Simulation summary

Task: estimate the PBEsol result for NbCo9Al2 (P4/mmm).
Answer: density of states within about 0.4 eV of the Fermi level 1.313 states/eV per atom, spin polarisation near the Fermi level -55.32 % and largest spin moment on one atom 1.446 μB

Q: What does HSE06 give for V_P^{×} in Sc2PBi (R-3m) (28-atom supercell)?
A: The density of states within about 0.4 eV of the Fermi level is 0.284 states/eV per atom.

Task: estimate the PBEsol result for YNp3Sb4 (Pm-3m).
Answer: density of states within about 0.4 eV of the Fermi level 2.706 states/eV per atom, spin polarisation near the Fermi level 93.54 %, shear modulus (Hill average) 27.86 GPa, Young's modulus (Hill average) 73.55 GPa, highest zone-centre vibration of the computed cell 174.0 cm⁻¹ and largest spin moment on one atom 3.612 μB

Q: What does LDA give for Ga substituting for Pt (site 2 of 2) in Fe6Pt2PdNi (P4mm) (25% Ga)?
A: The density of states within about 0.4 eV of the Fermi level is 1.114 states/eV per atom, the spin polarisation near the Fermi level is -43.80 %, the net spin moment of the cell is 33.92 μB and the largest spin moment on one atom is 2.703 μB.

Q: What does HSE06 give for Zr2TiN (Immm)?
A: The density of states within about 0.4 eV of the Fermi level is 0.451 states/eV per atom.

Q: What does HSE06 give for Mg3Au2In4 (C2/m)?
A: The density of states within about 0.4 eV of the Fermi level is 0.263 states/eV per atom.

Q: What does r²SCAN give for Ga4N2AsSb (P-4m2) (remark: doubtful)?
A: The density of states within about 0.4 eV of the Fermi level is 0.171 states/eV per atom.

Task: estimate the PBEsol result for a neutral Sc-on-Ru antisite in Sc4RuRh2Sn (R-3m) (32-atom cell).
Answer: density of states within about 0.4 eV of the Fermi level 0.674 states/eV per atom

Q: What does WC give for Pb_In in ordered Nb2In0.5Ga0.5B (P-6m2) (1 out of 4)?
A: The density of states within about 0.4 eV of the Fermi level is 0.350 states/eV per atom.

Q: What does HSE06 give for B_N in V3Ga2N (P4132) (1 out of 4)?
A: The density of states within about 0.4 eV of the Fermi level is 0.371 states/eV per atom.

Task: estimate the SOGGA11 result for V_Ni^{×} (site 1 of 5) in MnNi14As (P4/mmm) (32-atom supercell).
Answer: density of states within about 0.4 eV of the Fermi level 1.468 states/eV per atom, spin polarisation near the Fermi level -27.05 % and largest spin moment on one atom 2.939 μB

Q: What does PBEsol give for Sc_Ga^{×} in Sc2Rh4ZnGa (P4/mmm) (32-atom supercell)?
A: The density of states within about 0.4 eV of the Fermi level is 0.325 states/eV per atom.

Task: estimate the HSE06 result for PtNi2Al3 (P4/mmm).
Answer: density of states within about 0.4 eV of the Fermi level 0.298 states/eV per atom

Q: What does r2SCAN+SOC give for Hf2TiMo9 (Immm)?
A: The density of states within about 0.4 eV of the Fermi level is 0.647 states/eV per atom and the energy of mixing from TiMo3 and HfMo3 in the Immm structure is 5.084 meV/atom.

Task: estimate the LDA result for Au6Zn8Ga (R-3).
Answer: density of states within about 0.4 eV of the Fermi level 0.268 states/eV per atom

Q: What does PBEsol give for ordered MnAs0.5Sb0.5 (P-6m2)?
A: The density of states within about 0.4 eV of the Fermi level is 0.754 states/eV per atom, the spin polarisation near the Fermi level is -30.67 % and the largest spin moment on one atom is 2.768 μB.

Task: estimate the HSE06 result for La2Pt4AlSi3 (C222).
Answer: density of states within about 0.4 eV of the Fermi level 0.433 states/eV per atom

Q: What does vdW-DF3-opt2 give for Zn_Mg in Mg4Rh7As6 (Im-3m) (1 out of 8)?
A: The density of states within about 0.4 eV of the Fermi level is 0.376 states/eV per atom.

Q: What does optB88-vdW give for Ta7PbW8 (C2/m) (far pair)?
A: The density of states within about 0.4 eV of the Fermi level is 0.702 states/eV per atom.

Task: estimate the LDA result for PbSi8C (Cm).
Answer: density of states within about 0.4 eV of the Fermi level 0.199 states/eV per atom

Task: estimate the r2SCAN+D3(BJ) result for bct In.
Answer: density of states within about 0.4 eV of the Fermi level 0.426 states/eV per atom

Task: estimate the PBEsol result for ordered Hf2Se0.5S0.5 (P-6m2).
Answer: density of states within about 0.4 eV of the Fermi level 0.469 states/eV per atom

Task: estimate the PBEsol result for TaNb2W4Cr (C2/m).
Answer: density of states within about 0.4 eV of the Fermi level 0.594 states/eV per atom

Q: What does r²SCAN give for HfGeSe4 (I41/a)?
A: The density of states within about 0.4 eV of the Fermi level is 0.230 states/eV per atom.

Task: estimate the r2SCAN+D3(BJ)-ATM result for Si_C^{×} in Zr4SiC2 (P21/m) (28-atom supercell).
Answer: density of states within about 0.4 eV of the Fermi level 0.441 states/eV per atom

Q: What does r2SCAN+SOC give for VPd2Ag (P4/mmm)?
A: The density of states within about 0.4 eV of the Fermi level is 0.825 states/eV per atom.

Q: What does OFR2 give for In substituting for Cr in β-Cr2N (P-31m) (1 in 18)?
A: The density of states within about 0.4 eV of the Fermi level is 1.043 states/eV per atom.

Q: What does PBEsol give for V_Cu^{×} in BaIrRhCu (R3m) (32-atom supercell)?
A: The density of states within about 0.4 eV of the Fermi level is 0.890 states/eV per atom, the spin polarisation near the Fermi level is -7.98 % and the largest spin moment on one atom is 0.364 μB.

Task: estimate the MS1 result for Mg4Ta3TiN8 (R-3m).
Answer: density of states within about 0.4 eV of the Fermi level 0.259 states/eV per atom

Task: estimate the r²SCAN result for V substituting for W (next to 4 Ti and 10 W) in Ti2W7 (P-3m1) (1 in 28).
Answer: density of states within about 0.4 eV of the Fermi level 0.723 states/eV per atom

Q: What does r2SCAN+SOC give for a neutral N vacancy (next to 2 Ti and 4 Zr) in Hf3Zr3Ti2N8 (Cm) (48-atom cell)?
A: The density of states within about 0.4 eV of the Fermi level is 0.367 states/eV per atom.

Q: What does r²SCAN give for TaNi2Au (Fmmm)?
A: The density of states within about 0.4 eV of the Fermi level is 0.752 states/eV per atom, the shear modulus (Hill average) is 53.29 GPa, the Young's modulus (Hill average) is 148.3 GPa, the Poisson's ratio (Hill average) is 0.391, the longitudinal speed of sound in a polycrystal is 4.464 km/s and the transverse speed of sound in a polycrystal is 1.886 km/s.